Simulation summary

[rev-vdW-DF2] Au3InSb2 (I4/mmm), +3.6% shear strain between [100] and [001]: density of states within about 0.2 eV of the Fermi level = 0.463 states/eV per atom, energy relative to the unstrained cell = 0.311 meV/atom, shear stress = 0.137 GPa
[BEEF-vdW] SnGe2C (R3m, No. 160), at p = 6 GPa: density of states within about 0.2 eV of the Fermi level = 0.060 states/eV per atom
[r2SCAN] cubic BaPbO3 (Pm-3m, No. 221): density of states within about 0.2 eV of the Fermi level = 0.201 states/eV per atom
[HISS+SOC] MgZr2Al (I4/mmm, No. 139): density of states within about 0.2 eV of the Fermi level = 0.725 states/eV per atom, mean Fermi velocity = 4.178 10⁵ m/s